Calculated properties

compound, case, functional, remark, "binding energy of occupied level 1 (counted from the highest, with levels of like energy grouped) [eV]", "binding energy of occupied level 2 (counted from the highest, with levels of like energy grouped) [eV]", "binding energy of occupied level 3 (counted from the highest, with levels of like energy grouped) [eV]", "binding energy of occupied level 4 (counted from the highest, with levels of like energy grouped) [eV]", "binding energy of occupied level 5 (counted from the highest, with levels of like energy grouped) [eV]", "binding energy of occupied level 6 (counted from the highest, with levels of like energy grouped) [eV]"
gaseous B(SMe)3, name: tris(methanethiolato)borane, G0W0@ωB97X-D3(BJ)//ωB97X-D3(BJ), -, 9.0, 10.7, 10.8, 11.7, 13.3, 14.1
gaseous Mo(PMe3), name: (trimethylphosphine)molybdenum, G0W0@ωB97X-D3(BJ)//ωB97X-D3(BJ), not checked against measurements; a ground state's spin is unsure, 5.0, 7.1, 7.3, 7.5, 9.9, 10.6